Simulation summary

Ta5Ge3B [#193]
functional: r2SCAN
compression modulus: 218 GPa

manganese iridium germanide (Mn4Ir7Ge6) [#229]
functional: r2SCAN
D(EF) with spin-orbit interaction: 0.35 per eV per atom

LaMg2InSn intermetallic [#107]
functional: r2SCAN
EFG tensor eigenvalue Vzz for La: 4.71 ×10²¹ V/m²
quadrupole asymmetry parameter for lanthanum: 0.00
absolute value of eQV_zz/h at the lanthanum nucleus: 23.5 MHz
position of the highest-frequency peak in the lanthanum NQR spectrum: 5.03 MHz
EFG tensor eigenvalue Vzz for Mg: -0.49 ×10²¹ V/m²
quadrupole asymmetry parameter for magnesium: 0.83

Pd3ZnAl2 [P4/mmm]
functional: r2SCAN
DOS at EF: 0.33 per eV per atom

MnZrF6·5H2O [#5]
functional: HSE06
theoretical bandgap: 5.73 eV

tetragonal PdO
functional: r2SCAN
wavelength of the dip in reflectivity: 610 nm
reflectance at the dip minimum: 35 %

indium bismuth selenide (In2BiSe) [#141]
functional: HSE06
theoretical bandgap: 0.00 eV

BaMg2Sb2 [P-3m1]
functional: GW (G₀W₀@r2SCAN)
theoretical Eg^dir: 2.51 eV
Z(VBM): 0.77
QP weight at the CBM: 0.78
theoretical Eg^SOC: 1.52 eV
theoretical spin-orbit-corrected direct band-gap energy: 2.32 eV